Calculated properties

| formula | space group | case | theory | result |
|---|---|---|---|---|
| VNbC2 | No. 187 | constrained to the TaNbC2 lattice | DFT-PBEsol | resistivity times mean free path, ρλ (in the basal plane) 11.42 10⁻¹⁶ Ω m²; resistivity times mean free path, ρλ (along c) 6.087 10⁻¹⁶ Ω m² |
| TiMoC | P3m1 | - | DFT-PBEsol | resistivity times mean free path, ρλ (in the basal plane) 19.55 10⁻¹⁶ Ω m²; resistivity times mean free path, ρλ (along c) 18.05 10⁻¹⁶ Ω m² |
| L10 ZnPd | P4/mmm | on the lattice of FePd | DFT-PBE | resistivity times mean free path, ρλ (in the basal plane) 10.92 10⁻¹⁶ Ω m²; resistivity times mean free path, ρλ (along c) 6.988 10⁻¹⁶ Ω m² |
| RuNi | No. 164 | - | DFT-PBEsol | resistivity times mean free path, ρλ (in the basal plane) 5.606 10⁻¹⁶ Ω m²; resistivity times mean free path, ρλ (along c) 5.186 10⁻¹⁶ Ω m² |
| PtNiSi2 | No. 99 | - | DFT-PBEsol | resistivity times mean free path, ρλ (in the basal plane) 19.30 10⁻¹⁶ Ω m²; resistivity times mean free path, ρλ (along c) 13.00 10⁻¹⁶ Ω m² |
| 1T-TiSe2 | No. 164 | - | PBE+D3(BJ) | resistivity times mean free path, ρλ (in the basal plane) 25.15 10⁻¹⁶ Ω m²; resistivity times mean free path, ρλ (along c) 50.65 10⁻¹⁶ Ω m² |
| TiCoIrAl | No. 99 | constrained to the TiCoNiAl lattice | DFT-PBE | resistivity times mean free path, ρλ (in the basal plane) 12.40 10⁻¹⁶ Ω m²; resistivity times mean free path, ρλ (along c) 51.99 10⁻¹⁶ Ω m² |
| hcp Pb | - | - | DFT-PBE | resistivity times mean free path, ρλ (in the basal plane) 9.500 10⁻¹⁶ Ω m²; resistivity times mean free path, ρλ (along c) 8.309 10⁻¹⁶ Ω m² |
| TiNiSi4 | No. 123 | - | DFT-PBEsol | resistivity times mean free path, ρλ (in the basal plane) 17.33 10⁻¹⁶ Ω m²; resistivity times mean free path, ρλ (along c) 13.07 10⁻¹⁶ Ω m²; Poisson's ratio (Hill average) 0.229; longitudinal speed of sound in a polycrystal 8.169 km/s; transverse speed of sound in a polycrystal 4.842 km/s; elastic Debye temperature 655.7 K |
| hcp Cd | P63/mmc | - | RPBE | resistivity times mean free path, ρλ (in the basal plane) 10.41 10⁻¹⁶ Ω m²; resistivity times mean free path, ρλ (along c) 11.79 10⁻¹⁶ Ω m² |
| 3R-NbSe2 | R3m | - | PBE+D3(BJ) | resistivity times mean free path, ρλ (in the basal plane) 11.62 10⁻¹⁶ Ω m²; resistivity times mean free path, ρλ (along c) 60.79 10⁻¹⁶ Ω m² |
| Rh3Al | No. 187 | - | DFT-PBEsol | resistivity times mean free path, ρλ (in the basal plane) 6.158 10⁻¹⁶ Ω m²; resistivity times mean free path, ρλ (along c) 12.62 10⁻¹⁶ Ω m² |
| NiMo | P4/mmm | - | LDA (VWN) | resistivity times mean free path, ρλ (in the basal plane) 4.662 10⁻¹⁶ Ω m²; resistivity times mean free path, ρλ (along c) 7.109 10⁻¹⁶ Ω m² |
| HfNbCN | No. 156 | constrained to the HfZrCN lattice | DFT-PBE | resistivity times mean free path, ρλ (in the basal plane) 45.38 10⁻¹⁶ Ω m²; resistivity times mean free path, ρλ (along c) 17.96 10⁻¹⁶ Ω m² |
| PdSTe | No. 156 | constrained to the HfSTe lattice | PBE+D3(BJ) | resistivity times mean free path, ρλ (in the basal plane) 66.95 10⁻¹⁶ Ω m²; resistivity times mean free path, ρλ (along c) 48.57 10⁻¹⁶ Ω m² |
| TaNbN | P4/nmm | - | DFT-PBEsol | resistivity times mean free path, ρλ (in the basal plane) 6.828 10⁻¹⁶ Ω m²; resistivity times mean free path, ρλ (along c) 30.26 10⁻¹⁶ Ω m²; Poisson's ratio (Hill average) 0.306; longitudinal speed of sound in a polycrystal 5.953 km/s; transverse speed of sound in a polycrystal 3.147 km/s; elastic Debye temperature 447.1 K |